[HSE12s+SOC] AgIrSc2 [Fm-3m, No. 225]: density of states within about 0.2 eV of the Fermi energy = 0.409 states/eV per atom, mean carrier speed at the Fermi energy = 5.291 10⁵ m/s